| crystal | symmetry | method | result |
|---|---|---|---|
| Ba10Sb4O3 | I4/mmm | r2SCAN+rVV10 | mean atoms-in-molecules (AIM) basin volume for Ba 28.8 Å^3; mean atoms-in-molecules (AIM) basin volume for Sb 56.3 Å^3; mean atoms-in-molecules (AIM) basin volume for O 15.9 Å^3 |
| ScSeS | P2_1 | r2SCAN meta-GGA | mean atoms-in-molecules (AIM) basin volume for Sc 10.6 Å^3; mean atoms-in-molecules (AIM) basin volume for Se 26.9 Å^3; mean atoms-in-molecules (AIM) basin volume for S 25.1 Å^3 |
| Ba2RhPtGa6 | R-3m | r2SCAN meta-GGA | mean atoms-in-molecules (AIM) basin volume for Ba 27.6 Å^3; mean atoms-in-molecules (AIM) basin volume for Rh 22.0 Å^3; mean atoms-in-molecules (AIM) basin volume for Pt 27.9 Å^3; mean atoms-in-molecules (AIM) basin volume for Ga 19.4 Å^3 |
| MnFeCoSi | F-43m | r2SCAN meta-GGA | mean atoms-in-molecules (AIM) basin volume for Mn 9.4 Å^3; mean atoms-in-molecules (AIM) basin volume for Fe 11.0 Å^3; mean atoms-in-molecules (AIM) basin volume for Co 11.0 Å^3; mean atoms-in-molecules (AIM) basin volume for Si 11.6 Å^3 |
| Ta3Ru4Ge | Pmmm | r2SCAN meta-GGA | mean atoms-in-molecules (AIM) basin volume for Ta 13.1 Å^3; mean atoms-in-molecules (AIM) basin volume for Ru 17.1 Å^3; mean atoms-in-molecules (AIM) basin volume for Ge 14.0 Å^3 |
| Ca2Ru3O8 | C2/m | r2SCAN meta-GGA | mean atoms-in-molecules (AIM) basin volume for Ca 12.5 Å^3; mean atoms-in-molecules (AIM) basin volume for Ru 11.2 Å^3; mean atoms-in-molecules (AIM) basin volume for O 13.5 Å^3 |
| ordered K1.5Na0.5S | Ibam | r2SCAN+rVV10 | mean atoms-in-molecules (AIM) basin volume for K 23.6 Å^3; mean atoms-in-molecules (AIM) basin volume for Na 9.9 Å^3; mean atoms-in-molecules (AIM) basin volume for S 46.1 Å^3 |
| Tl3Y3UTe8 | R-3m | r2SCAN+rVV10 | mean atoms-in-molecules (AIM) basin volume for Tl 32.4 Å^3; mean atoms-in-molecules (AIM) basin volume for Y 16.5 Å^3; mean atoms-in-molecules (AIM) basin volume for U 22.9 Å^3; mean atoms-in-molecules (AIM) basin volume for Te 45.7 Å^3 |
| YMg9Ag3 | C2/m | r2SCAN meta-GGA | mean atoms-in-molecules (AIM) basin volume for Y 21.6 Å^3; mean atoms-in-molecules (AIM) basin volume for Mg 11.7 Å^3; mean atoms-in-molecules (AIM) basin volume for Ag 49.6 Å^3 |
| ZrNb2Ga4 | I4/mmm | r2SCAN meta-GGA | mean atoms-in-molecules (AIM) basin volume for Zr 16.1 Å^3; mean atoms-in-molecules (AIM) basin volume for Nb 15.9 Å^3; mean atoms-in-molecules (AIM) basin volume for Ga 17.9 Å^3 |
| C12H15N2O4Re | P-1 | r2SCAN+rVV10 | mean atoms-in-molecules (AIM) basin volume for N 11.5 Å^3; mean atoms-in-molecules (AIM) basin volume for H 6.1 Å^3; mean atoms-in-molecules (AIM) basin volume for Re 12.1 Å^3; mean atoms-in-molecules (AIM) basin volume for C 10.3 Å^3; mean atoms-in-molecules (AIM) basin volume for O 18.5 Å^3 |
| Li4PbGeO6 | C2 | r2SCAN meta-GGA | mean atoms-in-molecules (AIM) basin volume for Li 3.1 Å^3; mean atoms-in-molecules (AIM) basin volume for Pb 13.3 Å^3; mean atoms-in-molecules (AIM) basin volume for Ge 6.2 Å^3; mean atoms-in-molecules (AIM) basin volume for O 14.2 Å^3 |